| compound | symmetry | case | functional | average distance from Zn to its 3 nearest neighbors [angstrom] | average distance from Cd to its 3 nearest neighbors [angstrom] |
|---|---|---|---|---|---|
| CdZnLa<sub>2</sub>Si<sub>2</sub> | Pc, #7 | 2 + 2 superlattice | DFT (r2SCAN) | 2.439 | 2.592 |